{"formula": "wurtzite GaN", "sg": "P6₃mc, no. 186", "case": "vacancy–vacancy complex (VGa–VN), charge +2, spin 1, about Cs symmetry, nucleus: Ga with 4 N at 1.93 to 1.94 Å, 1.93 Å from the atom with the most spin, mean of 2 alike", "xc": "PBEsol on HSE06 geometries", "remark": "the isotropic part lacks core polarization", "A_iso(⁶⁹Ga) [MHz]": -39.9, "b(⁶⁹Ga) (axial hf term, A∥ = a + 2b) [MHz]": 2.07}